DFT results

TiPd2Sn, (100) film, about 8 Å thick ({110} on the underlying tetragonal axes), with Rh for the outermost Pd by GGA-PBEsol => net magnetic moment μ 0.12 μB/atom
vacancy-ordered double perovskite Cs2TeCl6 (Fm-3m), neutral Te-on-Cl antisite, 36-atom cell, from the pure elements by r²SCAN => defect formation enthalpy ΔH<sub>f</sub> 2.87 eV
L12 VRh<sub>3</sub> by GGA-PBEsol => DOS within ~0.4 eV of E<sub>F</sub> 0.736 states/eV per atom
tetragonal LaMn<sub>2</sub>BSi<sub>2</sub> (P4/mmm), Ga<sub>Si</sub>, 1/8 substitution by HISS => DOS within ~0.4 eV of E<sub>F</sub> 0.155 states/eV per atom, spin polarization P close to the Fermi level 29.65 %, net μ<sub>spin</sub> per cell 8.458 Bohr magnetons, maximum local spin moment 1.518 Bohr magnetons
AsSeCl, Vac<sub>Cl</sub>[0] in a sheet, 36-atom simulation cell, with respect to the elemental phases by DFT-LDA (remark: doubtful: it includes the strain energy of another functional's geometry) => defect formation enthalpy ΔH<sub>f</sub> 2.28 eV
hexagonal Zr<sub>2</sub>NiZn<sub>3</sub> (P6<sub>3</sub>/mmc), W<sub>Zr</sub>, 1/12 substitution by r²SCAN => substitution energy 1.55 eV
Sc2InS (R-3m), (11-20) surface, 7.1 Å film by GGA-PBEsol => surface formation energy 1.26 J/m^2
trigonal CoAl<sub>6</sub>Si<sub>2</sub> (P31m), Vac<sub>Si</sub>[0], supercell of 27 atoms by r2SCAN+rVV10 => DOS within ~0.4 eV of E<sub>F</sub> 0.308 states/eV per atom
NbMo7 (R-3m), neutral Mo vacancy (site 3 of 3), 32-atom cell, Mo-rich by r²SCAN => defect formation enthalpy ΔH<sub>f</sub> 3.66 eV
(1 0 1) tetragonal La<sub>5</sub>Cu<sub>4</sub>Zn surface (P4/mmm), t<sub>film</sub> = 7.1 Å by r2SCAN+rVV10 => surface formation energy 1.18 J/m^2
(0 1 0) orthorhombic Sc<sub>6</sub>Zn<sub>5</sub>Sn surface (Cmmm), t<sub>film</sub> = 7.1 Å by r2SCAN+rVV10 => DOS within ~0.2 eV of E<sub>F</sub> 0.908 states/eV per atom
orthorhombic NaLaTi<sub>2</sub>O<sub>6</sub> (Pmn2<sub>1</sub>), Li<sub>i</sub>[0], 40-atom simulation cell, with respect to the elemental phases by BEEF-vdW (remark: doubtful: it includes the strain energy of another functional's geometry) => defect formation enthalpy ΔH<sub>f</sub> 0.00 eV
orthorhombic Zr<sub>2</sub>ZnO (Cmcm) by DFT-LDA => DOS within ~0.4 eV of E<sub>F</sub> 0.520 states/eV per atom
(0 1 0) monoclinic AgGaTe<sub>2</sub> surface (P2<sub>1</sub>/c), t<sub>film</sub> = 4.1 Å by HISS => calculated electronic band gap 2.93 eV [experimental value: bulk AgGaTe2 (chalcopyrite, I-42d): band gap = 1.32 eV (298 K, direct)]
orthorhombic ZrNb<sub>2</sub>Pt (Ama2) by GGA-PBEsol => formation energy per atom -0.49 eV/atom
trigonal Zr<sub>2</sub>Pd<sub>4</sub>ZnAl (P-3m1) by HSE (remark: doubtful: it includes the strain energy of another functional's geometry) => formation energy per atom -0.88 eV/atom
(0 1 0) monoclinic Zr<sub>6</sub>C<sub>5</sub>O surface (C2/m), t<sub>film</sub> = 4.9 Å by MACE-MPA-0 (machine-learned potential) => surface formation energy 3.55 J/m^2
cubic HfFeRhIn (F-43m) by r²SCAN => lattice constant a 6.317 Å
(1 0 1) tetragonal Ca<sub>4</sub>AuZn surface (P4/mmm), t<sub>film</sub> = 10.5 Å by r²SCAN => average nearest-neighbour interatomic distance 3.005 Å, extent of the slab's atomic coordinates along the surface normal 9.556 Å, smallest interatomic separation 2.914 Å
LaAlWO6 (P312), Ti substituting for La, 1 in 6 by HSE => substitution energy 3.85 eV
Co3PdNi2 (P4/mmm), (110) surface, 7.1 Å film by DFT-LDA => E<sub>vac</sub> − E<sub>F</sub> 4.75 eV
monoclinic LaTlInBiSe<sub>4</sub> (P2/m) by GGA-PBEsol => bulk modulus B 40 GPa
trigonal CdZn<sub>5</sub>SeTe<sub>5</sub> (P3m1), F<sub>i</sub>[0], supercell of 36 atoms by r2SCAN+D3(BJ)-ATM => calculated maximum gap around the Fermi energy 1.808 eV, calculated E<sub>LUMO</sub> − E<sub>HOMO</sub> 0.000 eV
orthorhombic Ti<sub>5</sub>B<sub>6</sub> (Cmmm) by MS-B86bl (remark: doubtful: the average over energy may be far from the value at the Fermi level itself, and can even change the other way) => DOS within ~0.4 eV of E<sub>F</sub> 0.442 states/eV per atom
FeAlGe (I4mm) by mBEEF => DOS within ~0.4 eV of E<sub>F</sub> 0.174 states/eV per atom, spin polarization P close to the Fermi level 96.57 %, maximum local spin moment 1.234 Bohr magnetons
rhombohedral Sc<sub>2</sub>PbZrO<sub>6</sub> (R3), Vac<sub>Sc</sub>[0] (site 2 of 2), 70-atom simulation cell, with respect to the elemental phases by r²SCAN (remark: doubtful: the cell isn't fully relaxed) => defect formation enthalpy ΔH<sub>f</sub> 10.58 eV
orthorhombic Ca<sub>2</sub>AsH (Cmcm) by r²SCAN => calculated maximum gap around the Fermi energy 1.397 eV, calculated E<sub>LUMO</sub> − E<sub>HOMO</sub> 1.397 eV
TaRuGe (P-6m2), (11-20) surface, 10.6 Å film by r²SCAN => calculated electronic band gap 0.00 eV
Zr<sub>2</sub>TaFe, (110)-cut slab, approximately 9 Å thick by HSE (remark: doubtful) => E<sub>vac</sub> − E<sub>F</sub> 3.91 eV
RuI<sub>3</sub>, nanosheet by HSE12 => calculated E<sub>LUMO</sub> − E<sub>HOMO</sub> 1.543 eV, maximum local spin moment 0.887 Bohr magnetons
VSe<sub>5</sub>, Nb<sub>V</sub> in a sheet, 1/6 substitution by r2SCAN+D3(BJ) => spin polarization P close to the Fermi level 15.37 %, net μ<sub>spin</sub> per cell 4.088 Bohr magnetons, maximum local spin moment 1.308 Bohr magnetons
CsH4MnO2F4 (C2/c), neutral F vacancy (site 2 of 2), 24-atom cell by HSE (remark: doubtful) => calculated maximum gap around the Fermi energy 1.996 eV